## the aqueous cleavage of the Si-O bond of Si(OSiH3)2(OH)-OH (a cluster model of SiO2) by F⁻ with NH4⁺, 3 further explicit waters, etchant at 1 mol/L, its parts already together, associative path
B3LYP-D4/C-PCM results
remark: this method missed its lab check
Gibbs free energy rise ΔG (25 °C, between the two barrier-defining points of ωB97M-V): 74.0 kJ/mol

## the aqueous cleavage of the Ge-O bond of Ge(GeH3)2(OH)-OGeH3 (a cluster model of germanium's native oxide) by H3PO4, 3 further explicit waters, etchant at 1 mol/L, associative path
B3LYP-D4/C-PCM results
remark: this method missed its lab check
Gibbs free energy rise ΔG (25 °C, between the two barrier-defining points of ωB97M-V): 25.0 kJ/mol